Computed values

formula	symmetry	case	theory	unit cell dimension a [Å]	b-axis lattice constant [Å]	c lattice constant [Å]	density [g/cm³]	avg. NN distance rNN [Å]	average nearest-neighbor distance at the 6-coordinate Al site [Å]
orthorhombic Al₂GaP₂As	Immm	at 10 gigapascals	r2SCAN	3.525	4.989	10.69	4.602	2.450	2.500